Simulation summary

diffusion of the Si vacancy along the (114)[1-10] symmetric tilt grain boundary in C11b MoSi2
functional: r²SCAN
remark: not checked against measurements
migration barrier in the easiest direction minus the bulk's, plus the segregation energy: -2.20 eV